Computed values

Calculations on AuSiP (R3m) with r²SCAN yield a high-frequency dielectric constant ε∞ of 12.1, an ionic dielectric constant of 0.45, an optical refractive index of 3.48, a birefringence δ of 0.166, a reflectivity below the band gap of 0.307 and an electronic polarizability of 11.5 Å³ per formula unit.

Calculations on strontium tin iridium oxide (SrSnIrO₆) (P3̄1c) (T/K = 300) with r²SCAN yield a phonon thermal conductivity of 5.5 W/m-K, a lattice thermal conductivity κ_pure of isotopically pure material of 5.5 W/m-K, a κL at 100 nm grain size of 3.8 W/m-K, a phonon thermal diffusivity of 2.5 mm²/s, a CV/V of 2.18 MJ/(m³ K) and a heat-capacity-weighted relative anharmonic linewidth (% of phonon frequency) of 1.4.

With r²SCAN, we obtain for rubidium zinc oxide (Rb₂Zn₃O₄) (C2/c) an avg. on-site spring constant k of Rb of 55 N/m, an avg. on-site spring constant k of Zn of 170 N/m and an avg. on-site spring constant k of O of 154 N/m.

Calculations on cesium copper hafnium fluoride (Cs₂Cu₃HfF₁₂) (R3̄m) with r²SCAN yield a calculated electronic band gap of 1.29 eV.

Calculations on yttrium iridium oxide (Y₂IrO₆) (P4₂/mnm) with r²SCAN yield a mean atomic volume of 13.5 Å^3/atom.

Calculations on δ-TaON (T/K = 600) with r²SCAN yield a median mean free path of heat carriers of 17 nm, a median vg (heat carriers) of 2.8 km/s and a κ-weighted median phonon relaxation time of 4.9 ps.

Calculations on titanium aluminum carbide (Ti₈AlC₄) (I4/m) with r²SCAN yield a phonon free energy Fph(50 K) of 67 meV atom⁻¹, a phonon free energy Fph(100 K) of 66 meV atom⁻¹, a phonon free energy Fph(200 K) of 59 meV atom⁻¹, a phonon free energy Fph(298 K) of 44 meV atom⁻¹, a phonon free energy Fph(600 K) of -38 meV atom⁻¹ and a phonon free energy Fph(1000 K) of -202 meV atom⁻¹.

Calculations on strontium hafnium tin oxide (Sr₄Hf₃SnO₁₂) (P1̄) with HSE06 yield a high-frequency dielectric constant ε∞ of 3.83, an optical refractive index of 1.96, a birefringence δ of 0.008, a reflectivity below the band gap of 0.105 and an electronic polarizability of 31.4 Å³ per formula unit.